Calculated properties

Rb2PdSnBr6 (rubidium palladium tin bromide) (Fm-3m) by r2SCAN+rVV10 → position of the highest-frequency peak in the bromine NQR spectrum 135 MHz